Simulation summary

With AM05, we obtain for VMoN2 (P4/mmm) a volume of 9.3 Å³/atom.

With SevenNet-l3i5 (machine-learned potential), we obtain for Cu2GaAlO4 (#164) ((0001)-plane biaxial strain: -1%) a volume of 10.6 Å³/atom.